## FeSn2F6 [P-1]
r2SCAN+U+rVV10 results
rms vibrational amplitude of iron along a single axis at T = 298 K: 0.121 angstrom
rms vibrational amplitude of tin along a single axis at T = 298 K: 0.123 angstrom
rms vibrational amplitude of fluorine along a single axis at T = 298 K: 0.139 angstrom

## wurtz-kesterite Li2ZnGeSe4
r2SCAN meta-GGA results
rms vibrational amplitude of lithium along a single axis at T = 298 K: 0.156 angstrom
rms vibrational amplitude of zinc along a single axis at T = 298 K: 0.125 angstrom
rms vibrational amplitude of germanium along a single axis at T = 298 K: 0.103 angstrom
rms vibrational amplitude of selenium along a single axis at T = 298 K: 0.117 angstrom

## TiTaV2O6 [#1]
r2SCAN+U results
rms vibrational amplitude of titanium along a single axis at T = 298 K: 0.063 angstrom
rms vibrational amplitude of tantalum along a single axis at T = 298 K: 0.057 angstrom
rms vibrational amplitude of vanadium along a single axis at T = 298 K: 0.064 angstrom
rms vibrational amplitude of oxygen along a single axis at T = 298 K: 0.073 angstrom

## YWN3 [#6]
r2SCAN meta-GGA results
rms vibrational amplitude of yttrium along a single axis at T = 298 K: 0.067 angstrom
rms vibrational amplitude of tungsten along a single axis at T = 298 K: 0.060 angstrom
rms vibrational amplitude of nitrogen along a single axis at T = 298 K: 0.080 angstrom

## SrZnB2O5 [#5]
r2SCAN meta-GGA results
rms vibrational amplitude of strontium along a single axis at T = 298 K: 0.101 angstrom
rms vibrational amplitude of zinc along a single axis at T = 298 K: 0.110 angstrom
rms vibrational amplitude of boron along a single axis at T = 298 K: 0.092 angstrom
rms vibrational amplitude of oxygen along a single axis at T = 298 K: 0.108 angstrom

## FeV3O8 [#8]
r2SCAN+U results
rms vibrational amplitude of iron along a single axis at T = 298 K: 0.066 angstrom
rms vibrational amplitude of vanadium along a single axis at T = 298 K: 0.063 angstrom
rms vibrational amplitude of oxygen along a single axis at T = 298 K: 0.083 angstrom

## KAu(IO3)4 [P1]
r2SCAN meta-GGA results
rms vibrational amplitude of potassium along a single axis at T = 298 K: 0.147 angstrom
rms vibrational amplitude of gold along a single axis at T = 298 K: 0.101 angstrom
rms vibrational amplitude of iodine along a single axis at T = 298 K: 0.108 angstrom
rms vibrational amplitude of oxygen along a single axis at T = 298 K: 0.141 angstrom

## TeS [#19]
r2SCAN+rVV10 results
rms vibrational amplitude of tellurium along a single axis at T = 298 K: 0.175 angstrom
rms vibrational amplitude of sulfur along a single axis at T = 298 K: 0.194 angstrom